DFT results

amorphous In-Ga-Zn oxide (In:Ga:Zn = 4:1:1), Zn atom (bonded to 4 O and 1 H; to 4 O without the defect; 1.96 Å from the defect) at interstitial H (charge -1; as H on metal; nearest metals In at 1.8 Å, Zn at 2.0 Å, In at 2.6 Å, Ga at 3.0 Å and Ga at 3.2 Å) | r2SCAN (remark: not checked against measurements; a learned potential made the glass; usually not the lowest form at this charge; without the cell's charged background, about 0.2 eV higher per unit of positive charge; with the core hole its sign may differ) | Zn 1s BE shift (initial state only) vs. mean Zn BE of the defect-free film 0.06 eV | ΔEB(Zn 1s, initial state) with respect to the same site in the defect-free cell 0.36 eV
amorphous Ga-Zn oxide (Ga:Zn = 1:5), Zn atom (neighbours O at 1.88, 1.89 and 1.93 Å; nearest metal Zn at 2.64 Å; 2.19 Å from the defect) at an O vacancy (charge +2; the missing O was bonded to 1 Ga and 2 Zn; nearest metals Zn at 2.2 Å, Zn at 2.3 Å, Ga at 2.7 Å, Ga at 3.1 Å and Zn at 3.3 Å) | r2SCAN (remark: not checked against measurements; a learned potential made the glass; includes a lasting rearrangement of the glass; without the cell's charged background, about 0.2 eV higher per unit of positive charge; with the core hole its sign may differ) | Zn 1s BE shift (initial state only) vs. mean Zn BE of the defect-free film 1.03 eV | ΔEB(Zn 1s, initial state) with respect to the same site in the defect-free cell 1.21 eV
amorphous In-Zn oxide (In:Zn = 1:5), Zn atom (bonded to 3 O; to 4 O without the defect; 2.43 Å from the defect) at interstitial H (charge -1; as a hydroxyl; nearest metals Zn at 2.4 Å, Zn at 2.4 Å, Zn at 2.4 Å, Zn at 2.6 Å and Zn at 2.7 Å) | r2SCAN (remark: not checked against measurements; a learned potential made the glass; metals trap two of the electrons, and in HSE06 such forms are almost never as stable as charge +1; includes a lasting rearrangement of the glass; without the cell's charged background, about 0.2 eV higher per unit of positive charge; with the core hole its sign may differ) | Zn 1s BE shift (initial state only) vs. mean Zn BE of the defect-free film 1.06 eV | ΔEB(Zn 1s, initial state) with respect to the same site in the defect-free cell 0.79 eV
amorphous InGaZnO4 of low density (4.75 g/cm³), Zn atom (bonded to 4 O; 3.20 Å from the defect) at two interstitial H from a split H2 (charge 0; as one H on metal and a hydroxyl; the metals nearest to either H are Zn at 1.9 Å, In at 1.9 Å, Ga at 2.4 Å, In at 2.5 Å and Zn at 3.2 Å) | r2SCAN (remark: not checked against measurements; a learned potential made the glass; with the core hole its sign may differ) | Zn 1s BE shift (initial state only) vs. mean Zn BE of the defect-free film 0.20 eV | ΔEB(Zn 1s, initial state) with respect to the same site in the defect-free cell 0.01 eV
gallium zinc oxide (amorphous, 1 Ga per 2 Zn), Zn atom (with a share of the trapped electrons; neighbours O at 1.91, 2.05 and 2.31 Å; nearest metal Zn at 2.34 Å; 4.9 Å from the defect) at interstitial H (charge -1; as a hydroxyl; nearest metals Zn at 2.4 Å, Zn at 2.4 Å, Zn at 2.4 Å, Zn at 2.7 Å and Ga at 2.9 Å) | r2SCAN (remark: not checked against measurements; a learned potential made the glass; it may ionize in a larger cell; metals trap two of the electrons, and in HSE06 such forms are almost never as stable as charge +1; includes a lasting rearrangement of the glass; without the cell's charged background, about 0.2 eV higher per unit of positive charge; with the core hole its sign may differ) | Zn 1s BE shift (initial state only) vs. mean Zn BE of the defect-free film 0.27 eV | ΔEB(Zn 1s, initial state) with respect to the same site in the defect-free cell -0.60 eV
amorphous In-Ga-Zn oxide (In:Ga:Zn = 1:1:4), Zn atom (bonded to 4 O; 3.07 Å from the defect) at interstitial H (charge -1; as H on metal; nearest metals Zn at 1.6 Å, Ga at 2.2 Å, Ga at 2.6 Å, Ga at 3.0 Å and Zn at 3.1 Å) | r2SCAN (remark: not checked against measurements; a learned potential made the glass; usually not the lowest form at this charge; includes a lasting rearrangement of the glass; without the cell's charged background, about 0.2 eV higher per unit of positive charge; with the core hole its sign may differ) | Zn 1s BE shift (initial state only) vs. mean Zn BE of the defect-free film -0.10 eV | ΔEB(Zn 1s, initial state) with respect to the same site in the defect-free cell -0.25 eV
amorphous In-Ga-Zn oxide (In:Ga:Zn = 1:2:1), Zn atom (bonded to 4 O; 3.84 Å from the defect) at interstitial H (charge -1; as a hydroxyl; nearest metals Ga at 2.4 Å, Zn at 2.6 Å, In at 3.0 Å, Ga at 3.1 Å and Ga at 3.5 Å) | r2SCAN (remark: not checked against measurements; a learned potential made the glass; it may ionize in a larger cell; metals trap two of the electrons, and in HSE06 such forms are almost never as stable as charge +1; without the cell's charged background, about 0.2 eV higher per unit of positive charge; with the core hole its sign may differ) | Zn 1s BE shift (initial state only) vs. mean Zn BE of the defect-free film -0.77 eV | ΔEB(Zn 1s, initial state) with respect to the same site in the defect-free cell -0.56 eV
indium zinc oxide (amorphous, 5 In per 1 Zn), Zn atom (bonded to 4 O; 2.98 Å from the defect) at interstitial H (charge -1; as H on metal; nearest metals In at 1.9 Å, In at 2.0 Å, In at 2.8 Å, Zn at 3.0 Å and In at 3.2 Å) | r2SCAN (remark: not checked against measurements; a learned potential made the glass; usually not the lowest form at this charge; includes a lasting rearrangement of the glass; without the cell's charged background, about 0.2 eV higher per unit of positive charge; with the core hole its sign may differ) | Zn 1s BE shift (initial state only) vs. mean Zn BE of the defect-free film -0.20 eV | ΔEB(Zn 1s, initial state) with respect to the same site in the defect-free cell -0.04 eV
amorphous In-Ga-Zn oxide (In:Ga:Zn = 3:2:1), Zn atom (bonded to 4 O; 3.76 Å from the defect) at interstitial H (charge -1; as H on metal; nearest metals In at 1.8 Å, In at 1.9 Å, Zn at 3.0 Å, In at 3.2 Å and Ga at 3.2 Å) | r2SCAN (remark: not checked against measurements; a learned potential made the glass; usually not the lowest form at this charge; includes a lasting rearrangement of the glass; without the cell's charged background, about 0.2 eV higher per unit of positive charge; with the core hole its sign may differ) | Zn 1s BE shift (initial state only) vs. mean Zn BE of the defect-free film 0.23 eV | ΔEB(Zn 1s, initial state) with respect to the same site in the defect-free cell -0.14 eV
amorphous In-Ga-Zn-O (In:Ga:Zn = 2:1:3), Zn atom (bonded to 4 O; 3.48 Å from the defect) at an O vacancy (charge 0; the missing O was bonded to 3 In and 1 Zn; nearest metals Zn at 1.9 Å, In at 1.9 Å, In at 2.1 Å, In at 2.3 Å and Ga at 3.3 Å) | r2SCAN (remark: not checked against measurements; a learned potential made the glass; with the core hole its sign may differ) | Zn 1s BE shift (initial state only) vs. mean Zn BE of the defect-free film -0.13 eV | ΔEB(Zn 1s, initial state) with respect to the same site in the defect-free cell 0.02 eV
amorphous In-Ga-Zn-O (In:Ga:Zn = 1:4:1), Zn atom (bonded to 4 O; 3.30 Å from the defect) at an O vacancy (charge 0; the missing O was bonded to 1 In and 2 Ga; nearest metals Ga at 1.3 Å, In at 1.9 Å, Ga at 2.0 Å, Zn at 3.3 Å and Ga at 3.4 Å) | r2SCAN (remark: not checked against measurements; a learned potential made the glass; with the core hole its sign may differ) | Zn 1s BE shift (initial state only) vs. mean Zn BE of the defect-free film 0.21 eV | ΔEB(Zn 1s, initial state) with respect to the same site in the defect-free cell 0.12 eV
indium zinc oxide (amorphous, 2 In per 1 Zn), Zn atom (bonded to 4 O; 3.61 Å from the defect) at interstitial H (charge -1; as H on metal; nearest metals Zn at 1.8 Å, In at 1.9 Å, Zn at 2.3 Å, Zn at 2.9 Å and In at 3.5 Å) | r2SCAN (remark: not checked against measurements; a learned potential made the glass; usually not the lowest form at this charge; without the cell's charged background, about 0.2 eV higher per unit of positive charge; with the core hole its sign may differ) | Zn 1s BE shift (initial state only) vs. mean Zn BE of the defect-free film -0.01 eV | ΔEB(Zn 1s, initial state) with respect to the same site in the defect-free cell 0.02 eV
amorphous Ga-Zn oxide (Ga:Zn = 5:1), Zn atom (bonded to 4 O and 1 H; to 4 O without the defect; 1.85 Å from the defect) at interstitial H (charge -1; as H on metal; nearest metals Ga at 1.6 Å, Zn at 1.9 Å, Ga at 3.0 Å, Ga at 3.2 Å and Ga at 3.2 Å) | r2SCAN (remark: not checked against measurements; a learned potential made the glass; usually not the lowest form at this charge; without the cell's charged background, about 0.2 eV higher per unit of positive charge; with the core hole its sign may differ) | Zn 1s BE shift (initial state only) vs. mean Zn BE of the defect-free film 0.19 eV | ΔEB(Zn 1s, initial state) with respect to the same site in the defect-free cell -0.07 eV
amorphous In-Ga-Zn-O (In:Ga:Zn = 2:1:2), Zn atom (bonded to 4 O; 2.36 Å from the defect) at two interstitial H from a split H2 (charge 0; as one H on metal and a hydroxyl; the metals nearest to either H are In at 1.9 Å, Zn at 2.4 Å, Zn at 2.4 Å, Zn at 2.5 Å and Zn at 2.5 Å) | r2SCAN (remark: not checked against measurements; a learned potential made the glass; with the core hole its sign may differ) | Zn 1s BE shift (initial state only) vs. mean Zn BE of the defect-free film -0.26 eV | ΔEB(Zn 1s, initial state) with respect to the same site in the defect-free cell 0.20 eV
amorphous Ga-Zn oxide (Ga:Zn = 1:1), Zn atom (bonded to 4 O; 3.99 Å from the defect) at an O vacancy (charge 0; the missing O was bonded to 2 Ga and 1 Zn; nearest metals Ga at 1.6 Å, Zn at 1.7 Å, Ga at 2.8 Å, Zn at 3.0 Å and Ga at 3.2 Å) | r2SCAN (remark: not checked against measurements; a learned potential made the glass; with the core hole its sign may differ) | Zn 1s BE shift (initial state only) vs. mean Zn BE of the defect-free film 0.31 eV | ΔEB(Zn 1s, initial state) with respect to the same site in the defect-free cell -0.10 eV
amorphous In-Ga-Zn-O (In:Ga:Zn = 1:3:2), Zn atom (bonded to 4 O; 3.82 Å from the defect) at interstitial H (charge -1; as a hydroxyl; nearest metals Ga at 2.3 Å, Zn at 2.5 Å, Zn at 3.0 Å, In at 3.2 Å and Zn at 3.4 Å) | r2SCAN (remark: not checked against measurements; a learned potential made the glass; metals trap two of the electrons, and in HSE06 such forms are almost never as stable as charge +1; without the cell's charged background, about 0.2 eV higher per unit of positive charge; with the core hole its sign may differ) | Zn 1s BE shift (initial state only) vs. mean Zn BE of the defect-free film 0.00 eV | ΔEB(Zn 1s, initial state) with respect to the same site in the defect-free cell 0.10 eV
amorphous In-Ga-Zn-O (In:Ga:Zn = 1:3:6), Zn atom (neighbours O at 1.93, 1.95, 2.02 and 2.02 Å; nearest metal Zn at 2.77 Å), defect-free, quenched sample 7 | r2SCAN (remark: not checked against measurements; a learned potential made the glass) | Zn 1s BE shift (initial state only) vs. mean Zn BE of the defect-free film 0.15 eV
indium zinc oxide (amorphous, 1 In per 2 Zn), Zn atom (bonded to 4 O; 3.87 Å from the defect) at an O vacancy with two H 4.3 Å away (charge 0; as two H on metals; the missing O was bonded to 4 In; the metals nearest to the vacant site are In at 2.2 Å, In at 2.7 Å, In at 2.7 Å, In at 2.9 Å and Zn at 3.0 Å) | r2SCAN (remark: not checked against measurements; a learned potential made the glass; includes a lasting rearrangement of the glass; with the core hole its sign may differ) | Zn 1s BE shift (initial state only) vs. mean Zn BE of the defect-free film -0.23 eV | ΔEB(Zn 1s, initial state) with respect to the same site in the defect-free cell -0.42 eV
amorphous In-Ga-Zn-O (In:Ga:Zn = 2:3:1), Zn atom (bonded to 4 O; to 5 O without the defect; 3.92 Å from the defect) at interstitial H (charge -1; as H on metal; nearest metals Ga at 1.9 Å, In at 1.9 Å, Ga at 3.0 Å, Ga at 3.2 Å and Ga at 3.3 Å) | r2SCAN (remark: not checked against measurements; a learned potential made the glass; usually not the lowest form at this charge; without the cell's charged background, about 0.2 eV higher per unit of positive charge; with the core hole its sign may differ) | Zn 1s BE shift (initial state only) vs. mean Zn BE of the defect-free film 0.16 eV | ΔEB(Zn 1s, initial state) with respect to the same site in the defect-free cell -0.02 eV
amorphous In-Ga-Zn-O (In:Ga:Zn = 4:2:3), Zn atom (bonded to 4 O; 2.72 Å from the defect) at an O vacancy (charge +2; the missing O was bonded to 1 In, 1 Ga and 1 Zn; nearest metals In at 2.3 Å, Zn at 2.7 Å, Zn at 2.7 Å, Ga at 3.2 Å and Ga at 3.4 Å) | r2SCAN (remark: not checked against measurements; a learned potential made the glass; includes a lasting rearrangement of the glass; without the cell's charged background, about 0.2 eV higher per unit of positive charge; with the core hole its sign may differ) | Zn 1s BE shift (initial state only) vs. mean Zn BE of the defect-free film 0.56 eV | ΔEB(Zn 1s, initial state) with respect to the same site in the defect-free cell 0.20 eV
amorphous In-Ga-Zn oxide (In:Ga:Zn = 3:1:1), Zn atom (bonded to 4 O; 2.25 Å from the defect) at interstitial H (charge +1; as a hydroxyl; nearest metals Zn at 2.2 Å, In at 2.4 Å, In at 2.6 Å, Ga at 2.6 Å and In at 2.9 Å) | r2SCAN (remark: not checked against measurements; a learned potential made the glass; without the cell's charged background, about 0.2 eV higher per unit of positive charge; with the core hole its sign may differ) | Zn 1s BE shift (initial state only) vs. mean Zn BE of the defect-free film -0.13 eV | ΔEB(Zn 1s, initial state) with respect to the same site in the defect-free cell 0.35 eV
amorphous Ga-Zn oxide (Ga:Zn = 2:1), Zn atom (bonded to 4 O; 3.18 Å from the defect) at an O vacancy holding one H (charge +1; as H on metal; the missing O was bonded to 2 Ga and 1 Zn; nearest metals Ga at 2.1 Å, Zn at 2.4 Å, Ga at 2.5 Å, Ga at 2.6 Å and Zn at 3.2 Å) | r2SCAN (remark: not checked against measurements; a learned potential made the glass; without the cell's charged background, about 0.2 eV higher per unit of positive charge; with the core hole its sign may differ) | Zn 1s BE shift (initial state only) vs. mean Zn BE of the defect-free film -0.50 eV | ΔEB(Zn 1s, initial state) with respect to the same site in the defect-free cell -0.06 eV
amorphous In-Ga-Zn-O (In:Ga:Zn = 1:1:2), Zn atom (bonded to 4 O; 3.79 Å from the defect) at an O vacancy (charge +2; the missing O was bonded to 4 Zn; nearest metals Zn at 2.2 Å, Zn at 2.5 Å, Zn at 2.6 Å, Ga at 3.3 Å and Ga at 3.6 Å) | r2SCAN (remark: not checked against measurements; a learned potential made the glass; without the cell's charged background, about 0.2 eV higher per unit of positive charge; with the core hole its sign may differ) | Zn 1s BE shift (initial state only) vs. mean Zn BE of the defect-free film -0.18 eV | ΔEB(Zn 1s, initial state) with respect to the same site in the defect-free cell 0.08 eV
amorphous In-Ga-Zn-O (In:Ga:Zn = 3:1:2), Zn atom (with a share of the trapped electrons; neighbours O at 1.99, 2.01 and 2.08 Å; nearest metal In at 2.69 Å; 1.78 Å from the defect) at an O vacancy holding one H (charge -1; as H on metal; the missing O was bonded to 1 In and 2 Zn; nearest metals Zn at 1.8 Å, In at 1.9 Å, Zn at 1.9 Å, In at 3.1 Å and Ga at 3.5 Å) | r2SCAN (remark: not checked against measurements; a learned potential made the glass; it may ionize in a larger cell; metals trap two of the electrons, and in HSE06 such forms are almost never as stable as charge +1; without the cell's charged background, about 0.2 eV higher per unit of positive charge; with the core hole its sign may differ) | Zn 1s BE shift (initial state only) vs. mean Zn BE of the defect-free film 0.77 eV | ΔEB(Zn 1s, initial state) with respect to the same site in the defect-free cell 0.75 eV